{"compound": "tetragonal Ba2HfS4", "space_group": "I4/mmm", "system": "(110) facet, terminated by half a layer of S, with Ba2HfS2 beneath, from the bulk band edges", "method": "DFT-HSE06", "IP [eV]": 6.25}